1. interstitial H near the interface of amorphous Al2O3 on amorphous Si3N4, 2.3 Å into the amorphous Si3N4 from interface 2, bonded to 1 N at charge +1, bonded to 1 Al + 1 Si at charge -1: TASK (remark: one site in one model; one charge is only metastable; the H stays a proton, with its electrons on the stack's own atoms; its depth differs with its charge; the same calculation in HSE06 missed its lab check) (0/-1) charge transition level above the VBM of amorphous Si3N4 -0.70 eV
2. N vacancy near the interface of SiO2 on Si3N4 (model 2), 4.9 Å into the amorphous Si3N4 from interface 2, at a site bonded to 3 Si: HSE06 (remark: one site in one model; a metastable level; the glass itself may hold the carrier; not converged with the cell's size; this method missed its lab check) (-1/-2) charge transition level above the VBM of amorphous Si3N4 4.14 eV, trap depth below the conduction band of amorphous Si3N4, -1/-2 transition 0.31 eV, (-1/-2) charge transition level above the VBM of amorphous SiO2 6.75 eV, trap depth below the conduction band of amorphous SiO2, -1/-2 transition 0.72 eV
3. V_Al near the interfaces of Si3N4 on polar-terminated Al0.25Ga0.75N, 1.4 Å into the Al0.25Ga0.75N from interface 2, the N face, (000-1), of Al0.25Ga0.75N against Si3N4, at a site bonded to 4 N: HSE06 (remark: one site in one model; a metastable level; includes a wider rearrangement of the stack; a broken-symmetry spin state; this method missed its lab check) (0/-1) charge transition level above the VBM of amorphous Si3N4 1.40 eV, trap depth below the conduction band of amorphous Si3N4, 0/-1 transition 3.05 eV
4. Si vacancy near the Si3N4/Si(111) interface, 4.6 Å into the Si from interface 1, at a site bonded to 4 Si: HSE06 (remark: one site in one model; a nearby site is lower; a lower state of another sort isn't counted; this method missed its lab check) (0/-1) charge transition level above the VBM of amorphous Si3N4 2.25 eV, trap depth below the conduction band of amorphous Si3N4, 0/-1 transition 2.19 eV